Computed values

Within r²SCAN, the (100) surface of HoCu4Ag in F-43m (ending in half a plane of Ag over 2 Cu) is found to have an outer atoms move out from slab middle (Ag) of -0.25 Å. a SrMgF4(010) slab in Cmc21, No. 36 (F-terminated, with SrF beneath) was studied in r²SCAN, where its outer atoms move out from slab middle (F) equals -0.06 Å. The point defect Va_Hf in Sr2Hf3O8 in C2/m, No. 12 (4h position, fractional coordinates 0, 0.26, 0.5) was studied in HSE06, where its transition level above valence band (0/-1) equals 1.63 eV, its transition level below conduction band (0/-1) equals 4.32 eV, its transition level above valence band (-1/-2) equals 2.23 eV, its transition level below conduction band (-1/-2) equals 3.72 eV, its transition level above valence band (-2/-4) equals 2.50 eV and its transition level below conduction band (-2/-4) equals 3.45 eV. The point defect Mn_Li in beta-Li3TaO4 (Wyckoff site 8f, x = 0.18, y = 0.38, z = 0.36) was studied in r2SCAN with HSE06 band edges, where its unpaired electrons (charge -4) equals 2. Within r2SCAN with HSE06 band edges, the point defect F_O in hexagonal La2O3 (Wyckoff position 1a at (0, 0, 0), chemical potentials most favourable to the defect) (remark: further charges may be stable) is found to have a formation energy with Fermi level at valence band top (charge +1) of -4.04 eV. The point defect La_Ca in Ca4GeN4 in P21/c, No. 14 (4e (0.05, 0.08, 0.38)) was studied in HSE06, where its transition level above valence band (+1/0) equals 2.43 eV and its transition level below conduction band (+1/0) equals 0.02 eV. Within r²SCAN, an YCoSi2(110) slab in Cmcm, No. 63 (Y-terminated, with Si beneath) is found to have a tensile surface stress averaged over directions of 1.2 N/m. Within r2SCAN with HSE06 band edges, a vanadium dopant on a Ge site in Be2Ge2AsP3 in C2, No. 5 is found to have a zero phonon line (electron capture at charge 0) of 0.85 eV, a relaxation energy (electron capture at charge 0) of 0.12 eV, a mean phonon energy (electron capture at charge 0) of 47 meV, a lower bound on the Huang Rhys factor (electron capture at charge 0) of 2.6, a classical barrier to nonradiative capture (electron capture at charge 0) of 1.08 eV and an emission peak if radiative (electron capture at charge 0) of 0.73 eV.